## bare Ru(0001), one impact of a neutral 25 eV F atom, incident along the normal, on a line that passes 0.77 Å from Ru at the top and 1.30 Å from Ru 2.0 Å below the top, slab at 0 K
r²SCAN molecular dynamics results
remark: not checked against measurements; one trajectory, not a mean
kinetic energy of the reflected F: 14.74 eV
share of its energy that the reflected F keeps: 59.0 %
exit angle of the reflected F (from the normal): 71 degrees
scattering angle of the reflected F (from its incident direction): 109 degrees